DFT results

r2SCAN gives Ga3Au4CaBa2 (No. 115) a Ca quadrupolar coupling magnitude of 2.70 MHz and a position of the highest-frequency peak in the calcium NQR spectrum of 0.580 MHz.
r2SCAN gives Pd2In2Bi (P4/mbm) an In quadrupolar coupling magnitude of 179 MHz, a position of the highest-frequency peak in the indium NQR spectrum of 27.7 MHz, a zz component of the Bi electric-field-gradient tensor in its principal axis system of -20.3 ×10²¹ V/m², an asymmetry parameter of the electric field gradient at Bi of 0.00, a Bi quadrupolar coupling magnitude of 207 MHz and a position of the highest-frequency peak in the bismuth NQR spectrum of 34.5 MHz.
r2SCAN gives Bi2MoTi8 (No. 12) a Bi quadrupolar coupling magnitude of 145 MHz and a position of the highest-frequency peak in the bismuth NQR spectrum of 23.9 MHz.
r2SCAN gives Mg2Ga3CrS8 (R-3m) a Ga quadrupolar coupling magnitude of 3.86 MHz, a position of the highest-frequency peak in the gallium NQR spectrum of 2.00 MHz, a zz component of the Cr electric-field-gradient tensor in its principal axis system of -0.79 ×10²¹ V/m², an asymmetry parameter of the electric field gradient at Cr of 0.00, a Cr quadrupolar coupling magnitude of 2.88 MHz and a position of the highest-frequency peak in the chromium NQR spectrum of 1.44 MHz.